BaPd2Au4 (I4/mmm), neutral Au-on-Ba antisite, 28-atom cell, from the pure elements
functional: PET-OMAD-S (machine-learned potential)
E_f: 2.93 eV

ordered Sn₀.₅Ge₀.₅S₀.₅Se₁.₅ (C2/m), V_{Se}⁰ (site 3 of 3), 24-atom cell, chemical potentials of the pure elements
functional: HSE06+D3(BJ)
remark: doubtful: it includes the strain energy of another functional's geometry
E_f: 1.03 eV

Sr₂ScZrO₆ (strontium scandium zirconium oxide) (P2₁/c), Sr_{Sc}⁰, 40-atom cell, chemical potentials of the pure elements
functional: AM05
remark: doubtful: it includes the strain energy of another functional's geometry
E_f: 5.72 eV

HfVCo4 (F-43m), neutral Hf vacancy, 24-atom cell, from the pure elements
functional: PBEsol
E_f: 3.45 eV

Ba₈Mg intermetallic (I4/mmm), V_{Ba}⁰ (next to 12 Ba and 2 Mg), 27-atom simulation cell, Mg-rich chemical potentials
functional: PBEsol
E_f: 1.14 eV

FrAgS (Cmcm), neutral Fr vacancy, 24-atom cell, from the pure elements
functional: GAM
remark: doubtful: it includes the strain energy of another functional's geometry
E_f: 2.16 eV

In₂Al₂NAs₃ (Amm2), V_{In}⁰ (next to 2 As and 2 N), 32-atom cell, chemical potentials of the pure elements
functional: PBEsol
E_f: 2.01 eV

Mg₂Cu₅Ga₄ intermetallic (Fmmm), Cu_{Mg}⁰, 33-atom cell, chemical potentials of the pure elements
functional: HSE06
remark: doubtful: it includes the strain energy of another functional's geometry
E_f: 0.67 eV

GaAl₄Se₇ (gallium aluminum selenide) (Pmn2₁), V_{Al}⁰ (site 1 of 2), 24-atom cell, chemical potentials of the pure elements
functional: r2SCAN
E_f: 3.12 eV

Hf₃VS₈ (hafnium vanadium sulfide) (P2/m), v_{S}⁰ (site 2 of 4), 24-atom cell, chemical potentials of the pure elements
functional: r2SCAN
remark: doubtful: it includes the strain energy of another functional's geometry
E_f: 3.83 eV

MgIn₇ intermetallic (Fm3̄m), V_{In}⁰ (next to 10 In and 2 Mg), 32-atom simulation cell, Mg-rich chemical potentials
functional: LDA
remark: doubtful: it includes the strain energy of another functional's geometry
E_f: 0.42 eV

ordered In₀.₅Ga₀.₅As₀.₂₅Sb₀.₇₅ (Pm), Asᵢ⁰, 32-atom cell, chemical potentials of the pure elements
functional: r2SCAN
E_f: 1.43 eV

Ga₆AlBAs₈ (Pm), B_{As}⁰ (site 7 of 8), 32-atom cell, chemical potentials of the pure elements
functional: r2SCAN
remark: doubtful
E_f: 2.89 eV

Zr8C4O3 (C2/m), neutral H interstitial, 30-atom cell, from the pure elements
functional: r2SCAN
E_f: -0.50 eV

In₅Sn₂ intermetallic (C2/m), Hᵢ⁰, 28-atom simulation cell, In-rich chemical potentials
functional: r2SCAN+SOC
remark: doubtful: it includes the strain energy of another functional's geometry
E_f: 0.70 eV

NiTeS, neutral S vacancy in a sheet, 36-atom cell, from the pure elements
functional: PBEsol
E_f: 0.52 eV

Au4AgCu2 (Pbam), neutral Cu-on-Au antisite (11-fold site), 28-atom cell, from the pure elements
functional: LDA
remark: doubtful: it includes the strain energy of another functional's geometry
E_f: 0.62 eV

NiAg₂Zn₅ intermetallic (I4/mmm), V_{Zn}⁰ (13-fold site), 32-atom cell, chemical potentials of the pure elements
functional: HSE06
remark: doubtful: it includes the strain energy of another functional's geometry
E_f: -0.06 eV

CdHg₃Zn₂S₆ (cadmium mercury zinc sulfide) (Cm), V_{Hg}⁰ (site 1 of 3), 36-atom cell, chemical potentials of the pure elements
functional: r2SCAN
remark: doubtful: it includes the strain energy of another functional's geometry
E_f: 2.40 eV

Ba₃SrFe₂O₉ (barium strontium iron oxide) (P3̄m1), V_{O}⁰ (6-fold site), 45-atom cell, chemical potentials of the pure elements
functional: MS-B86bl
remark: not the ground state; doubtful: it includes the strain energy of another functional's geometry
E_f: 1.17 eV

Zr2TiSn2Se10 (C2/m), neutral Se vacancy (next to 1 Ti and 2 Zr), 30-atom cell, from the pure elements
functional: r2SCAN+rVV10
remark: doubtful: it includes the strain energy of another functional's geometry
E_f: 2.85 eV

La₂Pd₂Au₃ intermetallic (C2/m), V_{Pd}⁰, 28-atom cell, chemical potentials of the pure elements
functional: vdW-DF2
remark: doubtful: it includes the strain energy of another functional's geometry
E_f: 0.34 eV

Ti3TaC2 (R-3m), neutral C vacancy (next to 2 Ta and 4 Ti), 24-atom cell, from the pure elements
functional: HSE06
remark: doubtful: it includes the strain energy of another functional's geometry
E_f: 2.99 eV

ordered Hg₀.₅Zn₀.₅S (Pm), S_{Hg}⁰ (site 1 of 3), 24-atom cell, chemical potentials of the pure elements
functional: PET-OMat-S (machine-learned potential)
E_f: 1.42 eV